Crystal; Space group; Theory; Theoretical bandgap [eV]
orthorhombic AuAsTe; Pca2₁, no. 29; hybrid DFT (HSE06); 0.6